Simulation summary

## ordered Mo0.5W0.5O3 (space group P4mm), under uniaxial strain of -3.6% in the [110] direction, other dimensions fixed
PBE results
E_strain: 29.42 meV/atom
tension-positive uniaxial stress: -18.53 GPa